Calculated properties

HSE06 hybrid DFT gives the neutral oxygen interstitial (O_{i}) in monoclinic In5P4As (C2/m) (30-atom cell, μ_i = μ_i(pure element)) (remark: doubtful: it includes the strain energy of another functional's geometry) a defect formation enthalpy ΔH_f of -2.27 eV. WC gives Hf2TiCu3Ga3 (Amm2) (remark: doubtful: it includes the strain energy of another functional's geometry) a formation energy of -0.37 eV atom⁻¹. BEEF-vdW gives the (101) tetragonal Nb3B2 surface (P4/mbm) (d_slab = 5.8 Å) (remark: doubtful: it includes the strain energy of another functional's geometry) a surface formation energy of 3.44 J/m2. r2SCAN meta-GGA predicts that the (10-10) hexagonal Mg3IrGa3Ge2 surface (P-62m) (d_slab = 11.8 Å) has a WF of 3.97 eV. DFT (PBEsol) predicts that the (010) monoclinic Nb2VSe4 surface (C2/m) (d_slab = 3.4 Å) (remark: not the ground state) has a WF of 4.54 eV. HSE06 hybrid DFT gives a slab model of the (110) surface of NaBa2RuO6 (about 12 Å thick, with nitrogen in place of the outermost oxygen) an ionization potential (IP) of 4.69 eV. HSE06 hybrid DFT predicts that magnesium substituting for silicon (MgSi) (next to 6 Si) in rhombohedral GeSi7 (R-3m) (1/28 substitution) has a density of states N(E) averaged over approximately E_F ± 0.4 eV of 0.398 states/eV per atom. v2-sregTM gives trigonal HfNi2As2 (P-3m1) a density of states N(E) averaged over approximately E_F ± 0.4 eV of 0.608 states/eV per atom.